Formula; Symmetry; Case; Method; Volume [Å³/atom]
PdInSn2; P-3m1, #164; -; TPSS; 24.2
HfZr2NbO8; Pmm2; +1.5% uniaxial strain along [100]; PET-MAD-S 1.6 (machine-learned potential); 11.1